Computed values

Calculations on interstitial N in Ag [Fm-3m] (most stable site, N next to 6 Ag, N taken from N2 gas) with RPBE on rescaled r²SCAN geometries (remark: the same calculation in r2SCAN missed its lab check on heats of solution) yield a dissolution energy neglecting zero-point vibrations of 3.52 eV and a solution energy including r2SCAN zero-point energy of 3.51 eV.

Calculations on a substitutional zirconium impurity at the aluminum site (Zr_Al) in OsAl [Pm-3m, No. 221] (rich limits from the elemental reference phases or the onset of spontaneous vacancy formation, neglecting secondary compound phases) with optB86b-vdW on r²SCAN geometries (remark: not checked against measurements) yield a heat of solution of bulk zirconium at the Os-rich limit of -0.92 eV and a heat of solution of bulk zirconium at the Al-rich limit of -0.18 eV.

Calculations on a substitutional iron impurity at the tantalum site (Fe_Ta) in Ta2AlC [P63/mmc, No. 194] with r2SCAN meta-GGA (remark: not checked against measurements) yield a Fe impurity formation energy, referenced to bulk Fe and bulk Ta of 2.00 eV.

With DD-PBE0 on r²SCAN geometries, we obtain for interstitial Mo in amorphous MgSiO3 (net charge 0, mean of per-cell minimum-energy sites) (remark: not checked against measurements; a learned potential made the glass) a solution energy relative to a free molybdenum atom of -1.12 eV.